Relaxed structures from a DFT study of these cases:
- an As dangling bond (backed by three Ga) with O in place of the As near the interface of HfO2 on GaAs(110)
- an As dangling bond (backed by three Ga) near the interface of HfO2 on GaAs(110)

They can include metastable forms and reference structures, such as a clean host or a free molecule. Learned potentials proposed many of the starting structures, and made any amorphous part.

A periodic cell (As47Ga48H3Hf39O79, charge -2), relaxed in HSE06:
216
Lattice="11.3358 0 0 0 12.0234 0 -0.0142 0.5917 27.5038" pbc="T T T"
Ga 8.151 2.252 0.1
As 1.323 0.077 0.292
As 6.928 4.508 0.327
Ga 8.814 10.126 0.309
As 1.352 4.024 0.434
Ga 2.853 2.035 0.454
Ga 2.751 10.13 0.579
As 1.238 8.122 0.676
Ga 2.591 6.053 0.798
Ga 7.841 6.878 0.943
As 9.793 2.141 2.159
Ga 5.858 12.064 2.166
Ga 11.323 0.165 2.335
Ga 11.181 4.144 2.346
Ga 5.934 7.954 2.285
As 4.449 10.016 2.328
As 4.333 2.015 2.408
Ga 5.609 4.122 2.351
As 4.264 6.148 2.533
As 9.785 6.205 2.45
As 9.905 10.179 2.514
Ga 11.216 8.151 2.704
As 7.081 0.123 4.334
Ga 8.494 2.133 4.268
As 1.38 4.113 4.334
Ga 2.935 10.134 4.328
As 1.443 0.113 4.36
Ga 2.871 2.113 4.377
As 7.065 4.132 4.382
Ga 2.813 6.113 4.487
Ga 8.497 6.136 4.506
As 7.077 8.136 4.487
As 1.464 8.155 4.539
Ga 8.469 10.152 4.484
Ga 5.673 0.143 6.338
As 9.925 2.125 6.309
As 4.241 2.137 6.43
Ga 0.025 4.12 6.37
Ga 5.683 4.126 6.406
As 4.248 10.169 6.415
Ga 0.034 12.153 6.401
As 4.266 6.136 6.477
As 9.947 6.129 6.475
Ga 0.017 8.151 6.515
Ga 5.662 8.163 6.454
As 9.941 10.154 6.467
Ga 8.519 2.142 8.33
As 7.101 12.154 8.349
Ga 2.848 2.132 8.45
As 7.086 4.14 8.433
As 1.456 4.151 8.37
Ga 2.834 10.184 8.431
Ga 2.87 6.154 8.488
Ga 8.51 6.151 8.454
As 1.448 8.151 8.508
As 7.09 8.168 8.461
Ga 8.539 10.157 8.478
As 1.403 12.174 8.47
As 9.973 2.179 10.323
Ga 5.678 12.166 10.338
Ga 0.065 4.174 10.359
Ga 5.636 4.152 10.432
Ga 5.653 8.214 10.446
As 4.238 2.13 10.475
As 9.931 6.149 10.456
As 4.264 6.185 10.519
Ga 0.057 8.122 10.529
As 9.993 10.139 10.499
As 4.197 10.196 10.465
Ga 0.025 12.185 10.533
Ga 8.502 2.266 12.248
As 7.282 12.17 12.208
As 1.525 4.159 12.33
As 7.028 4.178 12.442
Ga 8.388 6.201 12.364
As 7.027 8.221 12.452
Ga 8.581 10.111 12.499
Ga 2.744 10.201 12.502
Ga 2.912 2.114 12.581
Ga 2.977 6.134 12.648
As 1.452 8.106 12.581
As 1.358 12.22 12.647
Ga 5.696 12.091 13.956
As 10.021 2.346 14.201
Ga -0.001 4.508 14.157
As 9.669 6.243 14.417
Ga 11.176 8.201 14.442
As 4.166 10.23 14.419
Ga 5.697 4.158 14.543
Ga 5.649 8.239 14.507
As 4.353 2.051 14.561
As 4.295 6.18 14.749
As 9.791 10.197 14.689
Ga 11.121 12.238 14.657
H 8.973 2.418 15.29
O 1.162 5.086 15.43
O 6.487 11.692 15.626
H 6.617 8.454 15.716
O 7.015 4.134 15.972
O 0.386 8.04 16.335
O 0.077 0.743 16.534
Hf 4.357 11.948 16.644
Hf 8.32 5.638 16.761
Hf 1.562 6.276 16.844
O 8.649 7.903 17.232
O 9.057 3.833 17.316
O 6.52 6.312 17.437
Hf 10.225 9.083 17.375
Hf 7.217 11.623 17.428
O 3.065 1.219 17.476
O 5.844 1.209 17.486
O 2.737 10.78 17.51
Hf 6.912 2.881 17.642
O 3.22 7.51 17.641
O 8.513 1.335 17.713
Hf 10.378 2.349 17.687
O 2.884 4.943 17.718
O 5.358 10.534 17.781
O 8.981 10.691 17.837
O 5.078 3.799 17.861
O 0.215 5.577 18.05
Hf 4.632 5.966 18.035
Hf 1.288 12.209 18.094
O 1.069 2.488 18.227
Hf 3.196 3.044 18.406
Hf 3.701 9.308 18.518
O 0.078 10.425 18.689
O 8.7 5.963 18.758
Hf 7.392 7.578 18.957
O 10.587 7.967 19.099
O 10.804 0.951 19.154
O 5.262 7.77 19.227
O 7.244 11.804 19.523
Hf 9.308 11.729 19.647
O 7.15 3.24 19.668
O 10.407 3.487 19.689
Hf 10.54 5.952 19.664
O 2.157 9.103 19.893
O 7.656 9.3 19.856
O 1.933 0.708 20.007
O 4.331 2.169 20.041
O 4.954 5.263 19.974
O 2.248 3.8 20.062
O 4.223 10.358 20.25
Hf 0.165 9.161 20.419
Hf 0.723 2.451 20.468
Hf 6.281 10.479 20.716
O 7.233 6.858 20.858
O 8.928 1.293 21.001
Hf 8.76 3.437 20.956
Hf 5.511 3.487 20.975
O 0.662 6.447 21.023
O 10.115 10.605 21.09
O 9.39 5.325 21.241
Hf 3.483 0.629 21.284
Hf 5.251 6.785 21.335
O 3.288 7.093 21.434
Hf 2.222 5.221 21.581
O 5.416 12.132 21.631
O 10.065 8.105 21.766
Hf 3.145 9.179 21.787
O 5.313 8.824 21.904
O 0.14 1.352 22.104
O 0.86 3.758 22.105
O 7.188 4.368 22.104
O 4.12 4.376 22.233
O 1.157 8.94 22.252
O 7.514 10.847 22.381
O 2.886 1.972 22.538
Hf 8.165 6.299 22.622
O 3.05 11.088 22.597
O 5.895 2.361 22.72
Hf 9.199 9.612 22.814
Hf 9.647 0.962 22.914
O 9.281 3.052 22.891
O 5.88 6.545 23.237
Hf 0.186 7.335 23.178
O 1.745 5.951 23.399
O 7.759 8.284 23.375
Hf 6.182 12.291 23.456
O 9.975 6.109 23.627
Hf 0.932 2.49 23.781
O 10.059 11.202 23.77
O 3.598 8.73 23.944
O 7.863 1.155 24.038
Hf 4.209 3.093 23.969
Hf 7.534 3.197 24.022
Hf 5.804 8.664 23.989
O 10.266 8.699 24.316
O 5.473 10.623 24.311
O 4.53 0.996 24.469
O 7.784 5.317 24.481
O 10.708 1.488 24.623
Hf 3.28 11.393 24.622
O 1.776 0.688 24.657
O 2.43 3.321 24.825
O 4.014 5.112 24.798
O 0.194 4.242 24.89
O 1.403 10.203 25.01
O 5.884 3.556 25.052
O 0.913 7.411 25.186
Hf 9.783 5.028 25.347
Hf 2.039 5.321 25.31
Hf 5.82 5.713 25.293
Hf 0.076 11.685 25.315
O 5.81 7.658 25.65
Hf 2.57 8.582 25.678
O 8.731 3.318 25.798
Hf 10.449 8.442 26.29
O 3.137 6.801 26.444
O 3.558 10.285 26.371
O 9.935 6.541 26.532
O 10.269 10.59 26.574
H 3.879 2.648 26.784
O 8.68 8.804 27.337
As 7.057 12.567 27.484

A periodic cell (As47Ga48H3Hf39O79, charge +1, net moment 1 μB), relaxed in HSE06:
216
Lattice="11.3358 0 0 0 12.0234 0 -0.0142 0.5917 27.5038" pbc="T T T"
As 7.048 11.944 0.008
Ga 8.188 2.206 0.064
As 1.258 0.122 0.294
As 6.961 4.467 0.295
Ga 2.862 2.024 0.439
As 1.352 3.995 0.431
Ga 8.755 10.043 0.372
Ga 8.656 6.31 0.49
Ga 2.603 10.139 0.545
As 1.232 8.083 0.731
Ga 2.561 6.038 0.766
Ga 5.888 0.144 2.188
As 9.786 2.14 2.171
Ga 11.298 0.174 2.347
As 4.34 2.086 2.407
Ga 5.713 4.142 2.381
Ga 11.277 4.061 2.403
As 4.26 10.258 2.36
As 4.248 6.107 2.501
As 9.91 10.167 2.535
As 9.939 6.136 2.552
Ga 11.254 8.168 2.744
Ga 5.348 8.194 2.854
Ga 8.517 2.131 4.287
As 1.389 0.192 4.393
As 7.068 0.154 4.361
Ga 2.912 2.129 4.407
As 1.42 4.104 4.385
As 7.067 4.118 4.427
Ga 2.83 10.229 4.425
Ga 2.805 6.123 4.514
Ga 8.476 6.096 4.481
As 7.124 8.169 4.475
Ga 8.494 10.224 4.494
As 1.471 8.179 4.585
As 9.912 2.162 6.335
Ga 0.014 0.169 6.443
Ga 5.679 0.16 6.377
Ga 0.014 4.148 6.388
Ga 5.672 4.137 6.447
As 4.244 10.198 6.432
As 4.247 2.148 6.46
As 4.265 6.158 6.485
As 9.925 6.163 6.456
Ga 0.008 8.17 6.542
Ga 5.655 8.181 6.471
As 9.935 10.182 6.482
Ga 8.514 2.162 8.356
As 1.447 4.18 8.373
As 7.082 4.166 8.45
As 7.106 12.177 8.365
Ga 2.837 2.15 8.467
Ga 2.862 6.174 8.501
Ga 8.507 6.166 8.453
As 1.432 8.178 8.527
As 7.095 8.193 8.455
Ga 2.831 10.197 8.453
Ga 8.541 10.178 8.498
As 1.396 12.195 8.487
As 9.974 2.201 10.331
Ga 0.066 4.189 10.367
Ga 5.629 4.161 10.446
As 9.923 6.168 10.449
Ga 5.651 8.225 10.443
Ga 5.674 12.176 10.35
As 4.234 2.149 10.475
As 4.26 6.207 10.515
As 4.195 10.214 10.473
As 9.985 10.165 10.509
Ga 0.048 8.129 10.553
Ga 0.03 12.198 10.557
As 7.288 12.187 12.196
Ga 8.507 2.275 12.262
As 1.528 4.171 12.322
As 7.027 4.192 12.437
Ga 8.388 6.206 12.364
As 7.029 8.233 12.438
Ga 8.579 10.113 12.522
Ga 2.741 10.198 12.508
Ga 2.913 2.122 12.587
As 1.448 8.114 12.58
Ga 2.98 6.136 12.651
As 1.363 12.23 12.655
Ga 5.698 12.062 13.946
As 10.027 2.36 14.197
Ga 0.006 4.519 14.154
As 9.669 6.248 14.406
Ga 11.176 8.195 14.442
As 4.171 10.218 14.411
As 4.378 2.054 14.535
Ga 5.705 4.156 14.545
Ga 5.66 8.232 14.502
As 4.308 6.183 14.725
As 9.796 10.204 14.675
Ga 11.116 12.246 14.654
H 8.985 2.43 15.293
O 1.179 5.113 15.405
O 6.48 11.681 15.612
H 6.639 8.446 15.7
O 7.014 4.138 15.963
O 0.394 8.045 16.318
O 0.078 0.745 16.513
Hf 4.37 11.942 16.64
Hf 8.321 5.641 16.754
Hf 1.566 6.279 16.843
O 8.656 7.902 17.217
O 9.051 3.835 17.31
O 3.072 1.222 17.443
O 6.52 6.315 17.439
Hf 10.234 9.078 17.364
Hf 7.235 11.63 17.408
O 5.851 1.21 17.47
O 2.743 10.779 17.494
Hf 6.921 2.882 17.633
O 3.233 7.505 17.635
O 8.521 1.334 17.689
Hf 10.383 2.356 17.669
O 2.893 4.937 17.697
O 5.368 10.532 17.785
O 8.986 10.682 17.813
O 5.089 3.804 17.867
O 0.22 5.562 18.036
Hf 4.635 5.958 18.04
Hf 1.295 12.215 18.068
O 1.076 2.486 18.204
Hf 3.203 3.041 18.388
Hf 3.701 9.311 18.502
O 8.711 5.969 18.746
O 0.07 10.432 18.683
Hf 7.409 7.583 18.944
O 10.815 0.953 19.132
O 10.62 7.96 19.073
O 5.27 7.778 19.24
O 7.261 11.802 19.499
Hf 10.55 5.949 19.65
Hf 9.33 11.716 19.619
O 7.154 3.236 19.662
O 10.416 3.482 19.673
O 2.158 9.096 19.884
O 7.678 9.295 19.865
O 1.948 0.711 19.978
O 4.337 2.167 20.039
O 2.251 3.787 20.044
O 4.919 5.262 19.993
O 4.211 10.376 20.234
Hf 0.727 2.439 20.438
Hf 0.167 9.164 20.4
Hf 6.28 10.484 20.668
O 7.24 6.844 20.839
Hf 8.771 3.42 20.934
O 8.949 1.279 20.981
Hf 5.519 3.482 20.965
O 0.668 6.409 21.037
O 10.128 10.605 21.082
Hf 3.502 0.606 21.247
O 9.395 5.309 21.218
Hf 5.258 6.82 21.299
O 3.291 7.09 21.456
Hf 2.256 5.195 21.565
O 5.436 12.134 21.604
O 10.059 8.072 21.715
Hf 3.13 9.181 21.769
O 5.291 8.841 21.909
O 0.179 1.31 22.076
O 0.913 3.712 22.113
O 7.203 4.361 22.103
O 4.115 4.313 22.249
O 1.146 8.935 22.254
O 7.526 10.855 22.342
O 2.919 1.896 22.585
Hf 8.178 6.28 22.591
O 3.077 11.082 22.58
O 5.938 2.342 22.716
Hf 9.194 9.595 22.762
Hf 9.687 0.942 22.879
O 9.304 3.033 22.864
Hf 0.186 7.283 23.117
O 5.866 6.535 23.219
O 7.735 8.279 23.327
O 1.777 5.927 23.384
Hf 6.268 12.283 23.4
O 9.993 6.05 23.595
Hf 1.002 2.418 23.74
O 10.053 11.175 23.766
O 7.915 1.151 24.037
Hf 4.239 3.07 23.97
Hf 7.56 3.191 23.99
Hf 5.817 8.657 23.972
O 3.545 8.847 23.976
O 10.196 8.613 24.238
O 5.554 10.625 24.318
O 4.62 0.977 24.486
O 7.812 5.31 24.471
O 10.752 1.479 24.59
Hf 3.455 11.393 24.573
O 1.782 12.475 24.667
O 4.018 5.081 24.803
O 2.459 3.239 24.852
O 0.225 4.2 24.869
O 5.918 3.553 25.044
Hf 5.832 5.71 25.223
O 0.851 7.285 25.18
Hf 9.834 5.006 25.315
Hf 2.038 5.278 25.28
O 0.927 9.869 25.333
Hf 0.009 11.682 25.351
O 5.801 7.644 25.629
Hf 2.475 8.56 25.656
O 8.785 3.322 25.789
Hf 10.569 8.598 26.176
O 3.387 10.324 26.326
O 3.089 6.802 26.431
O 9.895 6.569 26.556
O 10.115 10.632 26.58
H 3.918 2.581 26.802
O 8.778 8.71 27.4
